DFT results

Crystal	Space group	Case	Method	Remark	Surface energy [J/m2]
Pt5NiCu6	Immm	(001) surface plane, 11.4 Å slab	DFT-HSE06	doubtful: it includes the strain energy of another functional's geometry	1.36
Pd2AsTe	P2_1/c	(010) surface plane, 9.7 Å slab	DFT-HSE06	doubtful: it includes the strain energy of another functional's geometry	0.71
Zr3RhN	Cmcm	(110) surface, 12.5 Å film	DFT-PBEsol	-	2.16
Ti2RuNiGe2	Pmn2_1	(100) surface plane, 11.4 Å slab	PET-OMat-S (machine-learned potential)	-	1.94
WAg	Cmme	(100) surface plane, 4.7 Å slab	DFT (LDA)	doubtful: it includes the strain energy of another functional's geometry	2.07
SrAu2SnS4	I222	(010) surface plane, 19.0 Å slab	r2SCAN-L	doubtful: it includes the strain energy of another functional's geometry	0.37
Sr2Pd2Ag	P4/mbm	(100) surface plane, 11.1 Å slab	SevenNet-l3i5 (machine-learned potential)	-	0.48
ordered Hg0.5Zn0.5S0.5Se0.5	Pm	(010) surface plane, 14.1 Å slab	DFT (LDA)	doubtful: it includes the strain energy of another functional's geometry	0.39